* (100)-oriented Zr$_4$CoPt surface in I422, 6.5-Å-thick slab: LDA electronic DOS in a window of about ±0.2 eV centered on the Fermi energy 1.211 states/eV per atom
* Ba$_3$Au$_4$ in R-3, Pt atom occupying an Au lattice site (Pt$_{Au}$) (site 1 of 3), 1 of 16 replaced: PET-MAD-S 1.6 (machine-learned potential) substitutional energy -0.2 eV
* ScBiSe3 in Cm: SevenNet-0+D3(BJ) (machine-learned potential) cell volume per atom 26 Å^3/atom
* (100)-oriented BaScSi surface in P4/nmm, 4.8-Å-thick slab: MGGAC electronic DOS in a window of about ±0.2 eV centered on the Fermi energy 1.459 states/eV per atom